Relaxed structures from a DFT study of Ti on Pt's site at the 1/2⟨110⟩ edge dislocation in Pt (Fm-3m)

They can include metastable forms and reference structures, such as a clean host or a free molecule. Learned potentials proposed many of the starting structures, and made any amorphous part.

The defect in the dipole's cell (Pt743Ti), relaxed in PBEsol with the first 502 atoms held:
744
Lattice="43.3988 0 0 0.072 27.0599 2.4003 0 0 9.6012" pbc="T T T"
Pt 17.412 1.173 0.75
Pt 14.518 1.335 0.722
Pt 5.726 1.518 0.681
Pt 11.602 1.488 0.688
Pt 8.665 1.58 0.66
Pt 23.445 7.534 0.747
Pt 20.682 7.667 0.737
Pt 17.937 7.819 0.743
Pt 26.065 0.703 0.82
Pt 23.182 0.847 0.796
Pt 20.296 1.009 0.775
Pt 15.229 7.973 0.779
Pt 12.57 8.113 0.848
Pt 9.952 8.165 0.94
Pt 7.347 8.165 0.953
Pt 13.181 3.594 1.448
Pt 7.147 3.736 1.368
Pt 10.206 3.72 1.379
Pt 18.976 3.287 1.53
Pt 16.093 3.446 1.497
Pt 27.671 16.542 1.508
Pt 30.36 16.528 1.5
Pt 24.975 16.621 1.536
Pt 24.699 2.99 1.579
Pt 21.845 3.13 1.555
Pt 24.885 9.754 1.558
Pt 22.155 9.873 1.556
Pt 19.439 10.027 1.564
Pt 16.738 10.197 1.588
Pt 14.047 10.358 1.616
Pt 5.969 10.489 1.647
Pt 11.354 10.469 1.641
Pt 22.284 16.768 1.561
Pt 19.589 16.937 1.589
Pt 0.471 17.15 1.611
Pt 16.879 17.1 1.604
Pt 14.154 17.236 1.605
Pt 3.203 17.269 1.608
Pt 5.941 17.346 1.603
Pt 11.42 17.329 1.602
Pt 8.681 17.368 1.6
Pt 8.66 10.507 1.666
Pt 8.688 5.866 1.974
Pt 5.533 5.843 2.118
Pt 11.842 5.82 2.151
Pt 29.035 18.881 2.199
Pt 31.641 18.859 2.244
Pt 20.533 5.422 2.327
Pt 17.694 5.571 2.301
Pt 14.817 5.712 2.26
Pt 26.425 18.882 2.275
Pt 34.267 18.932 2.333
Pt 4.418 26.31 2.348
Pt 26.166 5.177 2.37
Pt 23.356 5.284 2.35
Pt 26.279 11.996 2.363
Pt 23.561 12.097 2.366
Pt 20.851 12.245 2.371
Pt 18.147 12.415 2.383
Pt 15.444 12.582 2.395
Pt 4.597 12.744 2.408
Pt 12.735 12.714 2.404
Pt 7.311 12.796 2.412
Pt 10.022 12.786 2.411
Pt 23.786 18.999 2.358
Pt 21.097 19.15 2.407
Pt 36.938 19.067 2.395
Pt 39.657 19.212 2.425
Pt 18.365 19.305 2.425
Pt 15.608 19.448 2.42
Pt 42.407 19.356 2.429
Pt 1.774 19.486 2.419
Pt 4.543 19.587 2.405
Pt 7.31 19.64 2.396
Pt 10.076 19.632 2.397
Pt 12.842 19.562 2.407
Pt 21.693 25.793 2.423
Pt 18.806 25.957 2.397
Pt 15.921 26.121 2.374
Pt 1.537 26.17 2.368
Pt 13.036 26.275 2.353
Pt 27.52 25.495 2.49
Pt 30.463 25.463 2.499
Pt 24.595 25.633 2.452
Pt 15.967 1.255 3.136
Pt 13.063 1.415 3.107
Pt 4.264 1.453 3.1
Pt 10.136 1.548 3.07
Pt 7.193 1.566 3.065
Pt 22.062 7.597 3.141
Pt 19.306 7.742 3.137
Pt 27.502 0.648 3.232
Pt 24.624 0.771 3.207
Pt 21.739 0.927 3.186
Pt 18.854 1.091 3.163
Pt 24.828 7.48 3.154
Pt 16.577 7.897 3.157
Pt 13.893 8.047 3.209
Pt 24.94 14.33 3.158
Pt 27.652 14.252 3.152
Pt 22.232 14.465 3.167
Pt 19.528 14.634 3.18
Pt 16.824 14.803 3.191
Pt 14.113 14.948 3.196
Pt 3.228 14.984 3.2
Pt 11.395 15.045 3.199
Pt 5.949 15.063 3.201
Pt 8.673 15.086 3.201
Pt 40.861 21.53 3.245
Pt 17.132 21.625 3.233
Pt 0.288 21.669 3.225
Pt 3.105 21.793 3.205
Pt 14.31 21.76 3.21
Pt 5.91 21.883 3.187
Pt 8.705 21.911 3.182
Pt 11.502 21.864 3.191
Pt 6.042 8.174 3.312
Pt 11.258 8.158 3.294
Pt 22.842 21.333 3.297
Pt 35.125 21.267 3.321
Pt 38.017 21.391 3.272
Pt 19.969 21.476 3.258
Pt 8.649 8.152 3.365
Pt 25.804 21.221 3.396
Pt 32.106 21.186 3.464
Pt 28.953 21.169 3.584
Pt 5.642 3.694 3.805
Pt 8.679 3.743 3.753
Pt 11.704 3.664 3.817
Pt 20.412 3.208 3.944
Pt 17.537 3.367 3.915
Pt 14.642 3.522 3.876
Pt 29.017 16.529 3.898
Pt 26.323 16.572 3.923
Pt 23.629 16.688 3.948
Pt 26.121 2.932 3.99
Pt 23.274 3.057 3.967
Pt 26.252 9.711 3.96
Pt 23.519 9.808 3.956
Pt 20.795 9.947 3.958
Pt 18.087 10.111 3.975
Pt 15.392 10.281 4.002
Pt 12.701 10.422 4.028
Pt 4.62 10.455 4.034
Pt 20.938 16.852 3.976
Pt 18.236 17.021 3.999
Pt 1.836 17.214 4.011
Pt 15.518 17.173 4.006
Pt 4.572 17.314 4.006
Pt 12.788 17.289 4.004
Pt 7.311 17.365 4.002
Pt 10.051 17.356 4.001
Pt 39.298 23.667 4.043
Pt 18.685 23.761 4.029
Pt 42.165 23.816 4.018
Pt 15.818 23.917 4.005
Pt 1.624 23.961 3.997
Pt 4.471 24.086 3.977
Pt 12.964 24.055 3.982
Pt 7.304 24.162 3.959
Pt 10.127 24.151 3.961
Pt 7.317 10.505 4.061
Pt 10.005 10.495 4.056
Pt 33.495 23.391 4.131
Pt 24.476 23.452 4.109
Pt 36.415 23.522 4.078
Pt 21.567 23.601 4.061
Pt 27.444 23.321 4.177
Pt 30.5 23.295 4.2
Pt 7.119 5.864 4.41
Pt 10.266 5.852 4.442
Pt 13.348 5.773 4.622
Pt 27.732 18.867 4.629
Pt 30.337 18.872 4.606
Pt 21.946 5.351 4.739
Pt 19.116 5.496 4.715
Pt 16.263 5.643 4.684
Pt 25.111 18.931 4.72
Pt 32.95 18.881 4.692
Pt 11.596 26.341 4.74
Pt 5.856 26.368 4.736
Pt 8.725 26.417 4.723
Pt 24.762 5.225 4.761
Pt 24.919 12.04 4.765
Pt 22.205 12.166 4.768
Pt 19.498 12.329 4.777
Pt 16.796 12.501 4.79
Pt 14.09 12.654 4.8
Pt 5.954 12.777 4.811
Pt 8.666 12.799 4.812
Pt 11.379 12.758 4.808
Pt 35.596 18.997 4.769
Pt 22.448 19.074 4.787
Pt 38.292 19.139 4.814
Pt 19.736 19.228 4.82
Pt 41.029 19.284 4.829
Pt 0.39 19.424 4.825
Pt 16.989 19.379 4.824
Pt 3.159 19.541 4.813
Pt 14.225 19.51 4.814
Pt 5.927 19.62 4.8
Pt 8.693 19.644 4.795
Pt 11.458 19.604 4.801
Pt 23.141 25.712 4.838
Pt 20.248 25.875 4.81
Pt 17.364 26.039 4.785
Pt 2.978 26.243 4.759
Pt 14.478 26.2 4.764
Pt 28.99 25.457 4.902
Pt 26.055 25.558 4.871
Pt 14.518 1.335 5.522
Pt 5.725 1.518 5.482
Pt 11.602 1.488 5.488
Pt 8.665 1.58 5.461
Pt 23.445 7.534 5.547
Pt 20.682 7.667 5.538
Pt 17.937 7.819 5.544
Pt 26.065 0.703 5.62
Pt 23.182 0.847 5.596
Pt 20.296 1.009 5.575
Pt 17.412 1.173 5.55
Pt 15.229 7.973 5.579
Pt 12.57 8.113 5.649
Pt 26.296 14.283 5.555
Pt 23.585 14.391 5.563
Pt 20.88 14.547 5.573
Pt 18.177 14.72 5.586
Pt 15.47 14.881 5.594
Pt 4.588 15.03 5.601
Pt 12.755 15.003 5.598
Pt 7.311 15.082 5.602
Pt 10.034 15.073 5.6
Pt 18.548 21.551 5.645
Pt 42.275 21.6 5.635
Pt 1.698 21.734 5.615
Pt 15.719 21.695 5.622
Pt 4.509 21.844 5.595
Pt 12.904 21.818 5.6
Pt 7.308 21.906 5.583
Pt 10.102 21.896 5.585
Pt 9.952 8.165 5.741
Pt 24.307 21.271 5.732
Pt 36.581 21.326 5.692
Pt 21.398 21.403 5.675
Pt 39.442 21.459 5.657
Pt 7.347 8.165 5.753
Pt 33.644 21.22 5.773
Pt 27.37 21.187 5.902
Pt 30.519 21.169 5.966
Pt 13.181 3.594 6.249
Pt 7.147 3.735 6.168
Pt 10.206 3.72 6.18
Pt 18.976 3.287 6.331
Pt 16.093 3.446 6.298
Pt 27.671 16.542 6.309
Pt 30.36 16.528 6.301
Pt 24.975 16.621 6.336
Pt 24.699 2.99 6.379
Pt 21.845 3.13 6.356
Pt 24.885 9.754 6.358
Pt 22.155 9.873 6.356
Pt 19.439 10.027 6.365
Pt 16.738 10.197 6.388
Pt 14.048 10.358 6.416
Pt 5.969 10.489 6.448
Pt 11.354 10.469 6.441
Pt 22.284 16.768 6.362
Pt 19.589 16.937 6.389
Pt 0.471 17.15 6.412
Pt 16.879 17.1 6.404
Pt 14.154 17.236 6.406
Pt 3.203 17.269 6.409
Pt 5.941 17.346 6.404
Pt 11.42 17.329 6.403
Pt 8.681 17.368 6.401
Pt 20.124 23.681 6.444
Pt 40.733 23.742 6.43
Pt 17.25 23.84 6.417
Pt 0.196 23.89 6.408
Pt 3.049 24.027 6.387
Pt 14.389 23.989 6.393
Pt 5.89 24.133 6.367
Pt 11.543 24.111 6.371
Pt 8.715 24.169 6.358
Pt 8.66 10.507 6.466
Pt 25.95 23.382 6.54
Pt 23.017 23.524 6.483
Pt 34.962 23.455 6.502
Pt 37.859 23.594 6.459
Pt 28.966 23.293 6.608
Pt 32.01 23.331 6.566
Pt 8.688 5.866 6.775
Pt 5.533 5.843 6.918
Pt 11.842 5.82 6.951
Pt 29.035 18.881 7
Pt 31.641 18.859 7.044
Pt 20.533 5.422 7.128
Pt 17.694 5.571 7.102
Pt 14.817 5.712 7.061
Pt 26.425 18.882 7.076
Pt 34.267 18.932 7.134
Pt 4.418 26.31 7.148
Pt 7.292 26.408 7.126
Pt 10.159 26.393 7.129
Pt 26.166 5.177 7.171
Pt 23.356 5.284 7.151
Pt 26.279 11.996 7.164
Pt 23.561 12.097 7.166
Pt 20.851 12.245 7.172
Pt 18.147 12.415 7.183
Pt 15.444 12.582 7.196
Pt 4.597 12.744 7.208
Pt 12.735 12.714 7.205
Pt 7.311 12.796 7.213
Pt 10.022 12.786 7.211
Pt 23.786 18.999 7.158
Pt 21.097 19.15 7.208
Pt 36.938 19.067 7.196
Pt 39.657 19.212 7.225
Pt 18.365 19.305 7.225
Pt 15.608 19.448 7.22
Pt 42.407 19.356 7.229
Pt 1.774 19.486 7.22
Pt 4.543 19.587 7.206
Pt 7.31 19.64 7.197
Pt 10.076 19.632 7.197
Pt 12.842 19.562 7.208
Pt 21.693 25.793 7.224
Pt 18.806 25.957 7.197
Pt 15.921 26.121 7.175
Pt 1.537 26.17 7.169
Pt 13.036 26.275 7.153
Pt 27.52 25.495 7.291
Pt 30.463 25.463 7.3
Pt 24.595 25.633 7.253
Pt 15.967 1.255 7.937
Pt 13.063 1.415 7.907
Pt 4.264 1.453 7.901
Pt 10.136 1.548 7.87
Pt 7.193 1.566 7.866
Pt 22.062 7.597 7.942
Pt 19.306 7.742 7.938
Pt 27.502 0.648 8.032
Pt 24.624 0.771 8.008
Pt 21.739 0.927 7.986
Pt 18.854 1.091 7.963
Pt 24.828 7.48 7.954
Pt 16.577 7.897 7.957
Pt 13.893 8.047 8.01
Pt 24.94 14.33 7.959
Pt 27.653 14.252 7.952
Pt 22.232 14.465 7.968
Pt 19.528 14.634 7.98
Pt 16.824 14.803 7.991
Pt 14.113 14.948 7.997
Pt 3.228 14.984 8.001
Pt 11.395 15.045 7.999
Pt 5.949 15.063 8.002
Pt 8.673 15.086 8.002
Pt 40.861 21.53 8.046
Pt 17.132 21.625 8.033
Pt 0.288 21.669 8.025
Pt 3.105 21.793 8.005
Pt 14.31 21.76 8.011
Pt 5.91 21.883 7.988
Pt 8.705 21.911 7.982
Pt 11.502 21.864 7.991
Pt 6.042 8.174 8.112
Pt 11.258 8.158 8.095
Pt 22.842 21.333 8.097
Pt 35.125 21.267 8.121
Pt 38.017 21.391 8.072
Pt 19.969 21.476 8.059
Pt 8.649 8.152 8.166
Pt 25.804 21.221 8.197
Pt 32.107 21.186 8.264
Pt 28.953 21.169 8.384
Pt 5.642 3.694 8.605
Pt 8.679 3.743 8.554
Pt 11.704 3.664 8.617
Pt 20.412 3.208 8.744
Pt 17.537 3.367 8.716
Pt 14.642 3.523 8.676
Pt 29.017 16.528 8.698
Pt 26.323 16.572 8.724
Pt 23.629 16.688 8.749
Pt 26.121 2.932 8.791
Pt 23.274 3.057 8.768
Pt 26.252 9.711 8.76
Pt 23.519 9.808 8.757
Pt 20.795 9.947 8.759
Pt 18.087 10.111 8.775
Pt 15.392 10.281 8.803
Pt 12.701 10.422 8.828
Pt 4.62 10.455 8.834
Pt 20.938 16.852 8.777
Pt 18.236 17.021 8.799
Pt 1.836 17.214 8.811
Pt 15.518 17.173 8.807
Pt 4.572 17.314 8.806
Pt 12.788 17.289 8.805
Pt 7.311 17.365 8.802
Pt 10.051 17.356 8.802
Pt 39.298 23.667 8.844
Pt 18.685 23.761 8.83
Pt 42.165 23.816 8.819
Pt 15.818 23.917 8.805
Pt 1.624 23.961 8.798
Pt 4.471 24.086 8.777
Pt 12.964 24.055 8.782
Pt 7.304 24.162 8.76
Pt 10.127 24.151 8.762
Pt 7.317 10.505 8.862
Pt 10.005 10.495 8.857
Pt 33.495 23.391 8.932
Pt 24.476 23.452 8.909
Pt 36.415 23.522 8.879
Pt 21.567 23.601 8.862
Pt 27.444 23.321 8.977
Pt 30.5 23.295 9.001
Pt 7.119 5.864 9.211
Pt 10.266 5.852 9.242
Pt 13.348 5.773 9.423
Pt 27.732 18.867 9.429
Pt 30.337 18.872 9.406
Pt 21.946 5.351 9.539
Pt 19.116 5.496 9.516
Pt 16.263 5.643 9.485
Pt 25.111 18.931 9.521
Pt 32.95 18.881 9.492
Pt 11.596 26.341 9.541
Pt 5.856 26.368 9.536
Pt 8.725 26.417 9.523
Pt 24.762 5.225 9.562
Pt 24.919 12.04 9.565
Pt 22.205 12.166 9.569
Pt 19.498 12.329 9.577
Pt 16.796 12.501 9.59
Pt 14.09 12.654 9.601
Pt 5.954 12.777 9.611
Pt 8.666 12.799 9.613
Pt 11.379 12.758 9.609
Pt 35.596 18.997 9.569
Pt 22.448 19.074 9.588
Pt 38.292 19.139 9.614
Pt 19.736 19.228 9.62
Pt 41.029 19.284 9.63
Pt 0.39 19.424 9.626
Pt 16.989 19.379 9.625
Pt 3.159 19.541 9.613
Pt 14.225 19.51 9.614
Pt 5.927 19.62 9.6
Pt 8.693 19.644 9.596
Pt 11.458 19.604 9.602
Pt 23.141 25.712 9.638
Pt 20.248 25.875 9.61
Pt 17.364 26.039 9.586
Pt 2.978 26.243 9.559
Pt 14.478 26.2 9.565
Pt 28.99 25.457 9.702
Pt 26.055 25.558 9.671
Pt 26.296 14.283 10.355
Pt 23.585 14.391 10.363
Pt 20.88 14.547 10.374
Pt 18.177 14.72 10.386
Pt 15.47 14.881 10.395
Pt 4.588 15.03 10.401
Pt 12.755 15.003 10.398
Pt 7.311 15.082 10.402
Pt 10.034 15.073 10.401
Pt 18.548 21.551 10.445
Pt 42.275 21.6 10.436
Pt 1.698 21.734 10.415
Pt 15.719 21.695 10.422
Pt 4.509 21.844 10.396
Pt 12.904 21.818 10.4
Pt 7.308 21.906 10.383
Pt 10.102 21.896 10.385
Pt 24.307 21.271 10.533
Pt 36.581 21.326 10.492
Pt 21.398 21.403 10.475
Pt 39.443 21.459 10.458
Pt 33.644 21.22 10.573
Pt 27.37 21.187 10.703
Pt 30.519 21.169 10.766
Pt 20.124 23.681 11.244
Pt 40.733 23.742 11.23
Pt 17.25 23.84 11.217
Pt 0.196 23.89 11.208
Pt 3.049 24.027 11.188
Pt 14.389 23.989 11.194
Pt 5.89 24.133 11.167
Pt 11.543 24.111 11.171
Pt 8.715 24.169 11.158
Pt 25.95 23.382 11.341
Pt 23.017 23.524 11.283
Pt 34.962 23.455 11.303
Pt 37.859 23.594 11.26
Pt 28.966 23.293 11.408
Pt 32.01 23.331 11.366
Pt 7.292 26.408 11.927
Pt 10.159 26.393 11.93
Pt 43.316 1.232 0.74
Pt 2.807 1.382 0.715
Pt 37.281 7.603 0.74
Pt 40.052 7.74 0.735
Pt 42.779 7.884 0.747
Pt 28.938 0.62 0.839
Pt 31.804 0.659 0.826
Pt 34.682 0.78 0.807
Pt 37.562 0.918 0.799
Pt 40.438 1.079 0.77
Pt 26.213 7.436 0.76
Pt 28.982 7.391 0.767
Pt 31.747 7.411 0.764
Pt 34.5 7.488 0.752
Pt 2.079 8.025 0.788
Pt 4.732 8.146 0.863
Pt 4.157 3.633 1.439
Pt 38.896 3.206 1.547
Pt 41.756 3.356 1.527
Pt 1.236 3.503 1.492
Pt 33.056 16.572 1.527
Pt 27.54 2.89 1.6
Pt 30.368 2.873 1.605
Pt 33.197 2.944 1.59
Pt 36.038 3.064 1.566
Pt 27.622 9.681 1.56
Pt 30.362 9.666 1.56
Pt 33.1 9.714 1.554
Pt 35.836 9.804 1.565
Pt 38.564 9.936 1.567
Pt 41.279 10.095 1.562
Pt 0.579 10.255 1.591
Pt 3.272 10.401 1.621
Pt 35.75 16.69 1.552
Pt 38.444 16.844 1.582
Pt 41.149 17.001 1.605
Pt 37.377 5.356 2.327
Pt 40.184 5.501 2.331
Pt 43.028 5.637 2.303
Pt 2.523 5.758 2.251
Pt 28.968 5.126 2.382
Pt 31.77 5.154 2.383
Pt 34.577 5.244 2.369
Pt 29.002 11.948 2.361
Pt 31.725 11.965 2.36
Pt 34.447 12.043 2.36
Pt 37.162 12.168 2.357
Pt 39.87 12.316 2.372
Pt 42.575 12.478 2.386
Pt 1.883 12.63 2.399
Pt 36.298 25.714 2.437
Pt 39.183 25.864 2.412
Pt 42.058 26.018 2.388
Pt 33.393 25.57 2.466
Pt 1.362 1.308 3.129
Pt 30.368 0.624 3.237
Pt 33.234 0.705 3.213
Pt 36.121 0.852 3.2
Pt 39.001 1.003 3.182
Pt 41.886 1.147 3.151
Pt 27.593 7.406 3.163
Pt 30.361 7.393 3.171
Pt 33.134 7.447 3.176
Pt 35.918 7.541 3.181
Pt 38.642 7.666 3.171
Pt 41.408 7.814 3.154
Pt 0.738 7.956 3.166
Pt 3.415 8.091 3.221
Pt 30.364 14.235 3.152
Pt 33.078 14.284 3.154
Pt 35.79 14.387 3.16
Pt 38.495 14.534 3.174
Pt 41.2 14.7 3.189
Pt 0.511 14.856 3.198
Pt 40.331 3.271 3.933
Pt 43.192 3.43 3.91
Pt 2.692 3.571 3.867
Pt 31.708 16.541 3.914
Pt 34.405 16.62 3.939
Pt 28.953 2.868 4.005
Pt 31.781 2.899 3.999
Pt 34.611 2.991 3.973
Pt 37.465 3.143 3.955
Pt 28.989 9.666 3.963
Pt 31.726 9.686 3.961
Pt 34.462 9.761 3.952
Pt 37.201 9.834 3.977
Pt 39.927 10.019 3.956
Pt 42.634 10.178 3.979
Pt 1.928 10.332 4.009
Pt 37.096 16.759 3.967
Pt 39.794 16.92 3.994
Pt 42.508 17.077 4.01
Pt 4.009 5.807 4.601
Pt 38.758 5.453 4.745
Pt 41.6 5.568 4.719
Pt 1.074 5.699 4.678
Pt 27.564 5.14 4.776
Pt 30.362 5.128 4.781
Pt 33.177 5.192 4.777
Pt 35.997 5.326 4.762
Pt 27.64 11.965 4.763
Pt 30.362 11.95 4.762
Pt 33.084 12 4.763
Pt 35.805 12.078 4.763
Pt 38.515 12.217 4.769
Pt 41.223 12.398 4.782
Pt 0.53 12.559 4.794
Pt 3.24 12.694 4.804
Pt 37.742 25.788 4.828
Pt 40.62 25.94 4.8
Pt 0.1 26.093 4.777
Pt 31.928 25.505 4.884
Pt 34.85 25.64 4.851
Pt 43.315 1.232 5.542
Pt 2.808 1.382 5.516
Ti 37.282 7.609 5.543
Pt 40.002 7.735 5.537
Pt 42.794 7.883 5.547
Pt 28.938 0.62 5.64
Pt 31.806 0.659 5.628
Pt 34.684 0.782 5.606
Pt 37.562 0.935 5.589
Pt 40.436 1.081 5.568
Pt 26.208 7.436 5.56
Pt 28.962 7.391 5.568
Pt 31.732 7.41 5.565
Pt 34.557 7.489 5.553
Pt 2.096 8.023 5.59
Pt 29.009 14.236 5.551
Pt 31.721 14.254 5.554
Pt 34.435 14.326 5.557
Pt 37.143 14.446 5.566
Pt 39.847 14.617 5.582
Pt 42.554 14.782 5.595
Pt 1.868 14.926 5.6
Pt 4.736 8.146 5.665
Pt 4.158 3.633 6.239
Pt 38.891 3.217 6.348
Pt 41.759 3.353 6.324
Pt 1.241 3.501 6.29
Pt 35.853 9.773 6.344
Pt 38.549 9.904 6.346
Pt 33.057 16.574 6.326
Pt 27.539 2.889 6.4
Pt 30.364 2.871 6.405
Pt 33.197 2.941 6.387
Pt 36.044 3.077 6.366
Pt 27.619 9.683 6.363
Pt 30.36 9.667 6.362
Pt 33.109 9.712 6.351
Pt 41.27 10.094 6.361
Pt 0.58 10.257 6.394
Pt 3.274 10.403 6.423
Pt 35.751 16.683 6.35
Pt 38.444 16.84 6.38
Pt 41.149 17.003 6.404
Pt 37.377 5.389 7.116
Pt 40.205 5.489 7.125
Pt 43.044 5.631 7.095
Pt 2.531 5.756 7.051
Pt 28.963 5.125 7.181
Pt 31.758 5.147 7.176
Pt 34.562 5.232 7.162
Pt 29.002 11.949 7.163
Pt 31.725 11.967 7.162
Pt 34.441 12.049 7.166
Pt 37.162 12.141 7.163
Pt 39.874 12.321 7.177
Pt 42.576 12.481 7.188
Pt 1.884 12.631 7.2
Pt 36.299 25.716 7.24
Pt 39.182 25.866 7.215
Pt 42.058 26.016 7.19
Pt 33.393 25.568 7.268
Pt 1.358 1.308 7.93
Pt 33.134 7.44 7.942
Pt 35.917 7.541 7.913
Pt 38.644 7.665 7.903
Pt 41.41 7.806 7.923
Pt 30.371 0.625 8.038
Pt 33.245 0.715 8.017
Pt 36.124 0.855 7.998
Pt 38.999 1.006 7.981
Pt 41.874 1.156 7.956
Pt 27.593 7.406 7.967
Pt 30.36 7.392 7.964
Pt 0.738 7.955 7.962
Pt 3.415 8.09 8.025
Pt 30.363 14.236 7.953
Pt 33.073 14.295 7.958
Pt 35.79 14.386 7.958
Pt 38.497 14.537 7.971
Pt 41.205 14.711 7.991
Pt 0.513 14.858 7.999
Pt 40.324 3.28 8.74
Pt 43.192 3.43 8.711
Pt 2.691 3.569 8.669
Pt 34.478 9.752 8.749
Pt 31.707 16.544 8.715
Pt 34.405 16.624 8.739
Pt 28.954 2.868 8.806
Pt 31.781 2.899 8.799
Pt 34.618 2.999 8.779
Pt 37.466 3.126 8.769
Pt 28.993 9.665 8.762
Pt 31.738 9.68 8.754
Pt 37.202 9.871 8.765
Pt 39.916 10.01 8.752
Pt 42.624 10.173 8.773
Pt 1.924 10.332 8.808
Pt 37.096 16.763 8.764
Pt 39.794 16.925 8.795
Pt 42.508 17.08 8.811
Pt 4.004 5.807 9.406
Pt 35.97 5.301 9.537
Pt 38.786 5.432 9.518
Pt 41.614 5.567 9.515
Pt 1.071 5.699 9.48
Pt 27.568 5.142 9.579
Pt 30.365 5.128 9.583
Pt 33.163 5.188 9.573
Pt 30.365 11.947 9.562
Pt 27.641 11.964 9.563
Pt 33.087 11.997 9.561
Pt 35.805 12.098 9.563
Pt 38.518 12.237 9.568
Pt 41.223 12.398 9.579
Pt 0.529 12.557 9.594
Pt 3.239 12.693 9.605
Pt 37.743 25.792 9.626
Pt 40.619 25.942 9.601
Pt 0.097 26.094 9.579
Pt 31.931 25.507 9.686
Pt 34.851 25.643 9.652
Pt 29.008 14.235 10.352
Pt 31.72 14.252 10.355
Pt 34.435 14.332 10.357
Pt 37.144 14.471 10.36
Pt 39.848 14.621 10.381
Pt 42.555 14.781 10.396
Pt 1.868 14.925 10.401
